Crystal, Space group, Functional, Result
cobalt iron rhodium sulfide (CoFeRhS4), "P4_122, #91", r2SCAN, bulk elastic modulus 86 GPa
C18H18Bi2Br6S4, "P-1, #2", r2SCAN+rVV10, elastic stiffness C45 -1.5 GPa; elastic stiffness C46 -0.6 GPa; elastic stiffness C56 7.0 GPa
NbMoRh6, P4/mmm, r2SCAN, average atomic basin volume of niobium from Bader analysis 12.0 Å^3; average atomic basin volume of molybdenum from Bader analysis 12.6 Å^3; average atomic basin volume of rhodium from Bader analysis 14.9 Å^3
strontium copper gallium silicide (Sr2Cu4GaSi3), "P-4m2, #115", r2SCAN, absorptive part of the interband relative permittivity at 0.5 eV 45; absorptive part of the interband relative permittivity at 0.75 eV 29; absorptive part of the interband relative permittivity at 1 eV 18; absorptive part of the interband relative permittivity at 1.25 eV 19; absorptive part of the interband relative permittivity at 1.5 eV 16; absorptive part of the interband relative permittivity at 2 eV 9.3